{"compound": "cubic Sc₂O₃", "space_group": "No. 206", "system": "Coᵢ", "method": "HSE06", "remark": "a lower state may be missing; a charge may not be stable; a further charge may be stable; this method missed its lab check", "q_min (lowest stable charge state) [e]": -2}
{"compound": "ZrSiO4", "space_group": "I41/amd", "system": "Li on Zr's site", "method": "r2SCAN with HSE06 band edges", "remark": "a further charge may be stable", "q_min (lowest stable charge state) [e]": -3}
{"compound": "rock-salt PbSe", "space_group": "Fm-3m", "system": "Pt on Pb's site", "method": "HSE06", "remark": "a further charge may be stable; a charge may not be stable; this method missed its lab check", "q_min (lowest stable charge state) [e]": 0.00}
{"compound": "ScAl7N8", "space_group": "Cm", "system": "Nb on Al's site, an ordered alloy, on the 2a site with 4 N neighbours at a mean 1.91 Å", "method": "DD-RSH-CAM", "remark": "a charge may not be stable", "q_min (lowest stable charge state) [e]": -2}
{"compound": "3R-MoS₂", "space_group": "No. 160", "system": "Gd_Mo", "method": "HSE06", "remark": "a charge may not be stable; not checked against measurements", "q_min (lowest stable charge state) [e]": -3}
{"compound": "Al₇BN₈", "space_group": "No. 8", "system": "Ce_B, alloy with ordered site occupancies", "method": "r2SCAN with HSE06 band edges", "remark": "a charge may not be stable; the carriers may be the host's own; not checked against measurements", "q_min (lowest stable charge state) [e]": -2}
{"compound": "HfSiO4", "space_group": "I41/amd", "system": "Ir on Si's site", "method": "DD-RSH-CAM", "remark": "a further charge may be stable", "q_min (lowest stable charge state) [e]": -5}
{"compound": "wurtzite BeO", "system": "Sc_Be", "method": "HSE06", "remark": "a charge may not be stable; this method missed its lab check", "q_min (lowest stable charge state) [e]": -5}
{"compound": "HfZrO₄", "space_group": "No. 4", "system": "Auᵢ, alloy with ordered site occupancies", "method": "HSE06", "remark": "a lower state may be missing; the carriers may be the host's own; a further charge may be stable; this method missed its lab check", "q_min (lowest stable charge state) [e]": -1}